DFT results

r2SCAN+rVV10 predicts that CaCl2H (C2/m) has a field gradient Vzz (Ca) of 1.72 ×10²¹ V/m², a field gradient's asymmetry (Ca) of 0.06, a quadrupole coupling size (Ca) of 1.70 MHz, a highest NQR line (Ca) of 0.363 MHz, a field gradient Vzz (H) of 3.07 ×10²¹ V/m² and a field gradient's asymmetry (H) of 0.07. r2SCAN+U gives Li2NiO3 (C2/m) a field gradient Vzz (Ni) of 0.25 ×10²¹ V/m², a field gradient's asymmetry (Ni) of 0.45, a quadrupole coupling size (Ni) of 0.970 MHz and a highest NQR line (Ni) of 0.501 MHz. r2SCAN+rVV10 gives C10H11Cl2NO2 (Pc) a field gradient Vzz (N) of -2.71 ×10²¹ V/m², a field gradient's asymmetry (N) of 0.10, a quadrupole coupling size (N) of 1.34 MHz and a highest NQR line (N) of 1.04 MHz. r2SCAN meta-GGA predicts that Ag2AuLa3 (P4/mmm) has a field gradient Vzz (Ag) of 0.52 ×10²¹ V/m² and a field gradient's asymmetry (Ag) of 0.00.